Simulation summary

formula  space group  functional  mixing energy relative to Cu2CdSnSe2Te2 and Cu2CdTiSe2Te2 in the Fmm2 structure [meV/atom]
SnTiCd2Cu4Se4Te4  Amm2  PBEsol  2.609